Calculated properties

At the r2SCAN+rVV10 level, V5Se8 [C2/m] shows a volume per atom of 19.3 Å³ per atom. At the r2SCAN+rVV10 level, a neutral vacant Ga site in GaMg2CuSe4 [Pmn21] shows a total magnetic moment change ΔM upon vacancy formation of 2.96 μ_B. At the RPBE level, the (0001) surface of Ru5Ir [P-62m] shows an energy of hydrogen adsorption with the revised Perdew–Burke–Ernzerhof (RPBE) functional of -0.52 eV. At the r2SCAN level, the (111) surface of Hf2NbSi2 [P4/mbm] shows a work function of 4.22 eV.